TaW in Cmmm by PET-MAD-S 1.6 (machine-learned potential) -> mean atomic volume 16.9 Å3/atom
TaVTeSe₇ in P1, No. 1 by PET-OMat-S (machine-learned potential) -> mean atomic volume 23.0 Å3/atom
Al4InAs3Sb2 in Cm by PBEsol+D3(BJ) -> mean atomic volume 26.0 Å3/atom
In₂NP in P3m1, No. 156 by DFT (PBE) -> mean atomic volume 21.5 Å3/atom